Simulation summary

La2AuGe (P21/m) by DFT-r2SCAN → D(E_F) 0.70 per eV per atom